First-principles data

otherwise H-covered Ge(001)-2×1, reaction I* + H* → HI(g) (recombinative desorption) at facing atoms of two dimer rows (Ge-I and Sn-H), 2.56 nm² cell by rev-vdW-DF2//r2SCAN+rVV10 (remark: not checked against measurements; its electronic state is in doubt) -> reaction energy with products at infinite separation 2.18 eV, E_rxn, adsorbed final state, no desorption 1.88 eV, energy cost of desorbing the gaseous product from the surface 0.30 eV
gaseous LaCp2Br, name: bromobis(cyclopentadienyl)lanthanum by r2SCAN-D4//ωB97X-D3(BJ) (remark: not checked against measurements) -> vertical ionisation energy (VIE) 7.96 eV, AIE 7.79 eV, EA_v 0.70 eV, AEA 0.83 eV, anion vertical detachment energy 0.83 eV